{"formula": "Si", "sg": "Fd-3m", "case": "cleavage through a sheet of interstitial Fe in the (111) plane, 1.95 Fe per nm² or 1 per 4 primitive cells of the plane, neutral cell, cut between atomic planes 2.36 Å apart", "xc": "PBEsol on rescaled r2SCAN geometries", "remark": "not checked against measurements; may depend on the slab's thickness; less certain, as the guest may lift the face's reconstruction", "change in relaxed work of separation ΔW_sep/W_sep,0 relative to the pure crystal [%]": 1.7, "relaxed cleavage energy (sum over both faces) [J m-2]": 2.88}